Calculated properties

TiIrPt2 in No. 123
functional: DFT-r2SCAN
net spin moment: 0.00 μB per atom

Ba4Ta2S9 in No. 13
functional: G0W0 with spin-orbit coupling
calculated bandgap: 2.56 eV

Mg9HgAl4Se16 in No. 5
functional: DFT-r2SCAN
V/N: 26.0 A^3/atom

La2Ti2O7 in No. 36
functional: DFT-HSE06
net spin moment: 0.00 μB per atom